Calculated properties

V$_2$AlC MAX phase (P6$_3$/mmc, no. 194), chromium replacing vanadium, substituted fraction x = 1/16; optB86b-vdW (remark: doubtful: it includes the strain energy of another functional's geometry); energy of substitution 0.71 eV
tetragonal ordered Hf$_{0.5}$Zr$_{0.5}$O$_2$ (I4$_1$md, no. 109), neutral interstitial copper atom, 24-atom cell, chemical potentials of the pure elements; HSE06; defect formation energy 5.71 eV
tetragonal silver copper indium telluride (AgCuIn$_2$Te$_4$) (I$\bar{4}$2m, no. 121), (100) surface, 9.5 Å thick; PBEsol; ionization potential 5.05 eV
triclinic TaW$_4$S$_8$Se$_2$ (P1, no. 1); optPBE-vdW (remark: doubtful: the average over energy may be far from the value at the Fermi level itself, and can even change the other way); electronic DOS in a window of about ±0.4 eV centered on the Fermi energy 0.248 states/eV per atom
monoclinic IrCo$_2$Cu$_2$Al$_5$ intermetallic (C2/m, no. 12); BLYP; electronic DOS in a window of about ±0.2 eV centered on the Fermi energy 0.447 states/eV per atom
Nb3Te4 (P63/m), Au substituting for Nb, 1 in 12; r²SCAN; lattice constant a 10.89 Å; lattice parameter c 3.747 Å; average distance from the dopant site to its 8 nearest neighbors 3.017 Å; change in cell volume per atom 2.141 %
TeSe$_2$, sulfur replacing selenium in a sheet, substituted fraction x = 1/24; PBEsol; energy of substitution 0.03 eV
LaPd4Ag2 (I4/mmm); SOGGA; electronic DOS in a window of about ±0.4 eV centered on the Fermi energy 0.420 states/eV per atom
monoclinic TaMoS$_2$Se$_2$ (P2/m, no. 10), nanosheet, 2L; EV93; work function Φ 5.03 eV
MgGeN2 (I-42d), (110) surface, 10.0 Å film; HSE06; surface energy γ 1.91 J m-2
Ti2RhC (R-3m), (11-20) surface, 4.4 Å film; AM05; electronic DOS in a window of about ±0.2 eV centered on the Fermi energy 1.039 states/eV per atom
monoclinic Ag$_2$HgSnS$_3$Te (Cm, no. 8); PBEsol; V/N 25.8 Å^3/atom
monoclinic ordered Sn$_{0.5}$Si$_{3.5}$C (Cm, no. 8); TPSS; electronic DOS in a window of about ±0.4 eV centered on the Fermi energy 0.061 states/eV per atom
monoclinic Au$_6$Ag$_2$Zn$_3$ intermetallic (C2/m, no. 12), platinum replacing silver, substituted fraction x = 1/6; HSE06; energy of substitution -0.52 eV
tetragonal ordered RhIn$_{0.2}$Al$_{0.8}$(101) surface (P4/mmm, no. 123), 8.7 Å thick; r²SCAN; surface energy γ 2.45 J m-2
As4TeS5 (Cm); rev-vdW-DF2; ΔH$_f$ -0.18 eV per atom
Zn2Cr3O8 (C2/m), (100) surface, 4.7 Å film; HSE06; max. atomic spin moment m$_s$ 1.833 Bohr magnetons
Zr7TaC4N4 (Pm), Bi substituting for Zr (site 3 of 7), 1 in 21; HSE06; electronic DOS in a window of about ±0.4 eV centered on the Fermi energy 0.226 states/eV per atom
hexagonal TaIrRh intermetallic (P6$_3$/mmc, no. 194), neutral iridium antisite on the tantalum site, periodic cell with 36 atoms; r²SCAN; mean radial shift ⟨Δr⟩ of the defect's first neighbours (negative if inward) 0.005 Å; maximum host-atom displacement Δr$_{max}$ 0.064 Å
monoclinic KCN(010) surface (Cc, no. 9), 4.4 Å thick; LDA (remark: doubtful: it includes the strain energy of another functional's geometry); surface energy γ 0.25 J m-2
cubic Rh$_7$Sn intermetallic (Fm$\bar{3}$m, no. 225); r2SCAN+SOC; electronic DOS in a window of about ±0.4 eV centered on the Fermi energy 1.047 states/eV per atom
Hg3ZnS4, (010) film, about 8 Å thick (on the ordered crystal's own axes), with Se for the outermost S; PBEsol; E$_{vac}$ − E$_{CBM}$ 4.51 eV
TiNbAu (P4/nmm); rMS-RPBEl (remark: doubtful: it includes the strain energy of another functional's geometry); ΔH$_f$ -0.35 eV per atom
monoclinic ZnWO$_4$, molybdenum replacing zinc, substituted fraction x = 1/4; PBEsol (remark: doubtful: the moment doesn't fit the electron count, so bands are partly filled on this k-mesh); calculated largest energy gap near the Fermi level 2.113 eV; calculated HOMO-LUMO energy gap ΔE$_{HL}$ 0.000 eV